DFT-PBEsol gives an atomic Se adsorbate on the (111)-oriented surface of Cu (Fm3̄m, no. 225) (fcc-hollow Se, 3-fold coordinated by terrace Cu in the middle of a terrace 12.4 Å across, non-reconstructed (557) slab with close-packed A-type edges (square microfacets), 7.6 Å of step per adsorbate) (remark: converged only to about 0.04 eV) a work function change relative to the clean surface of 0.11 eV.